| Formula | System | Method | Remark | Molecular ΔE_ads (negative for binding) [eV] |
|---|---|---|---|---|
| a-HfO2 (6.7 OH/nm²) | tetrakis(dimethylamido)hafnium adsorbed on a full inhibitor layer of butanoic acid (bound by nPrCOOH + OH* → C4H7O2* + H2O; 5.0 per nm²), 1.19 nm² supercell | rev-vdW-DF2//r2SCAN+rVV10 | not checked against measurements; one patch of a glass that a learned potential made | -0.63 |